Simulation summary

RPBE predicts that dihafnium silicide [I4/mcm] (remark: −2.61 eV and −2.16 eV on other faces) has an energy of chlorine adsorption with the revised Perdew–Burke–Ernzerhof (RPBE) functional of -2.27 eV.

RPBE gives Ti₈C₄N₃ [C2/m] an energy of chlorine adsorption with the revised Perdew–Burke–Ernzerhof (RPBE) functional of -2.146 eV.

RPBE predicts that the LiMgIn (011̄1) surface [P3m1] (slab: large) has an energy of chlorine adsorption with the revised Perdew–Burke–Ernzerhof (RPBE) functional of -1.97 eV, a ΔE_ads(OH) at the RPBE level of -1.54 eV and a RPBE adsorption energy difference ΔE_Cl − ΔE_OH of -0.435 eV.

RPBE gives the HfTiAl (112̄0) surface [P6₃/mmc] an energy of chlorine adsorption with the revised Perdew–Burke–Ernzerhof (RPBE) functional of -2.37 eV.

RPBE predicts that the Ti₄BN₂ (130) surface [Cmcm] has an energy of chlorine adsorption with the revised Perdew–Burke–Ernzerhof (RPBE) functional of -2.536 eV.

RPBE predicts that the (11-20) surface of TiNbGa [P63/mmc] has an energy of chlorine adsorption with the revised Perdew–Burke–Ernzerhof (RPBE) functional of -2.35 eV.

RPBE gives the Pt₂TiSi (112) surface [Cmcm] an energy of chlorine adsorption with the revised Perdew–Burke–Ernzerhof (RPBE) functional of -1.292 eV.

RPBE gives the Cu₆ZnAl₃ (101) surface [P2₁/m] an energy of chlorine adsorption with the revised Perdew–Burke–Ernzerhof (RPBE) functional of -0.508 eV.

RPBE gives La₂Zn₁₇ [R3̄m] an energy of chlorine adsorption with the revised Perdew–Burke–Ernzerhof (RPBE) functional of -1.69 eV.

RPBE gives the (110) surface of ZrTiZn2 [P4/mmm] (slab: large) an energy of chlorine adsorption with the revised Perdew–Burke–Ernzerhof (RPBE) functional of -2.217 eV.

RPBE predicts that the (001) surface of Ti3Re2Al [P4/mmm] has an energy of chlorine adsorption with the revised Perdew–Burke–Ernzerhof (RPBE) functional of -2.19 eV, a ΔE_ads(OH) at the RPBE level of -1.55 eV and a RPBE adsorption energy difference ΔE_Cl − ΔE_OH of -0.642 eV.

RPBE predicts that η2-CuAl [C2/m] has an energy of chlorine adsorption with the revised Perdew–Burke–Ernzerhof (RPBE) functional of -1.305 eV.